NaCrSe2 (R-3m), neutral Na vacancy, 28-atom cell, from the pure elements / r2SCAN+rVV10 (remark: doubtful: it includes the strain energy of another functional's geometry) / ΔE_f 2.54 eV
In3AlGa2Zn3O12 (Cm) / PBE0@PBE / computed bandgap energy 3.91 eV
Ga5AlN6 (R3), Fe_Ga defect (site 1 of 3), doped with 20% iron / GGA-PBEsol / total spin moment m_s of the cell 5 Bohr magnetons / largest local spin magnetic moment μ_spin 3.437 Bohr magnetons
SnPbSi4Ge6 (Pm), Pb_i^{×} defect, periodic cell with 24 atoms / r²SCAN / density of states within about 0.4 eV of the Fermi energy 0.185 states/eV per atom
GeSi2N4 (Pm), Si_Ge^{×} defect (site 2 of 2), periodic cell with 28 atoms / LDA / computed largest spacing between adjacent energy levels near the Fermi level 3.721 eV / computed occupied-unoccupied gap 3.721 eV
baddeleyite-type hafnium oxide, O_i^{×} defect, Hf-rich limit, 24-atom supercell / GGA-PBEsol (remark: doubtful: it includes the strain energy of another functional's geometry) / ΔE_f 6.93 eV
SnSi2 (I41/amd), (101) face, 12.0 Å thick hydrogen-passivated film / PBE0 / ionization energy 5.02 eV
Ge2SbGaTe5 (P3m1) / rev-vdW-DF2 / length of lattice vector a 4.200 Å / length of lattice vector c 16.67 Å
ordered Ta0.75Nb0.25As0.75P0.25 (C2), Ti_Nb defect, 1-in-4 replacement / GGA-PBE / length of lattice vector a 4.861 Å / lattice parameter b 11.67 Å / length of lattice vector c 4.850 Å / average of the 6 shortest interatomic distances from the doping site 2.592 Å / atomic volume change ΔΩ/Ω_0 -0.128 %
anatase-type zirconia, (110) face, d_slab = 8.5 Å / r²SCAN / CBM depth below vacuum 2.45 eV; vs experimental value: ZrO2 (phase not stated): electron affinity 2.07 eV
ordered Mg2Sn0.5Si0.5O4 (F-43m) / LDA / computed largest spacing between adjacent energy levels near the Fermi level 3.140 eV / computed occupied-unoccupied gap 3.140 eV
ordered Ge1.5Si1.5N4 (C2), In_Si defect (site 2 of 2), 1-in-6 replacement / LDA (remark: doubtful: the moment doesn't fit the electron count, so bands are partly filled on this k-mesh) / total spin moment m_s of the cell 0.892 Bohr magnetons / largest local spin magnetic moment μ_spin 0.091 Bohr magnetons
Ge11Si3 (Cm), Al_Si defect (site 2 of 3), 1-in-9 replacement / GGA-PBE / length of lattice vector a 6.992 Å / lattice parameter b 4.033 Å / length of lattice vector c 23.13 Å / average of the 4 shortest interatomic distances from the doping site 2.489 Å / atomic volume change ΔΩ/Ω_0 0.528 %
CuIn4 (Ccce), (110) surface, 10.9 Å film / LDA / density of states within about 0.2 eV of the Fermi energy 0.384 states/eV per atom
Ge18SnC5 (P31m) / GFN1-xTB (tight binding) / Γ-point frequency of the computational cell's topmost phonon branch 577.0 cm^-1
ordered SnSi0.5Ge1.5N4 (Pm) / GGA-PBEsol / average distance from Si to its 4 nearest neighbors 1.774 Å / average distance from Sn to its 4 nearest neighbors 2.019 Å
BaPbTi2O6 (I4mm) / LDA / mean clamped-ion dielectric constant 7.096 / orientationally averaged refractive index in the long-wavelength limit 2.664
TaSnSe4 (P2/m), 2D sheet, 2-layer / PBE+D3(BJ) / E_vac − E_F 5.29 eV
ordered Hf0.5Zr0.5N (R-3m), Mo_Zr defect, 1-in-7 replacement / PET-OMAD-S (machine-learned potential) / substitution energy E_sub 3.46 eV
SiSn (F-43m), neutral Si vacancy, 32-atom cell, Sn-rich / GGA-PBE (remark: doubtful: it includes the strain energy of another functional's geometry) / ΔE_f 1.77 eV
selenium disulfide (C2), Se_i^{×} defect, periodic cell with 24 atoms / r2SCAN+D3(BJ) (remark: doubtful) / computed largest spacing between adjacent energy levels near the Fermi level 1.492 eV
cubic niobium carbide, Hf_Nb defect, 1-in-16 replacement / r²SCAN / substitution energy E_sub -0.92 eV
Ba3N (P-31m), V_N^{×} defect, periodic cell with 24 atoms / r²SCAN / mean outward displacement of first-shell atoms from the defect site 0.242 Å / maximum host-atom displacement Δr_max 0.253 Å
WGeSi (Amm2), Ga_Ge defect (next to 5 Ge and 5 W), 1-in-8 replacement / r²SCAN / density of states within about 0.4 eV of the Fermi energy 0.193 states/eV per atom